A surface W atom (bonded to H and 10 W, and to C of the adsorbate; level with the adsorbate-free surface's top heavy atom) beside intact adsorbed MeCHO on clean W(110) (0.88 nm⁻² coverage) was studied in PBEsol ΔSCF on r2SCAN+rVV10 geometries (remark: its lab check passed, but had no case like this), where its Fermi-referenced W 4f7/2 XPS binding energy calibrated to a single measured peak equals 31.26 eV and its E_B(W 4f7/2) − E_B(substrate W 4f7/2) equals -0.13 eV.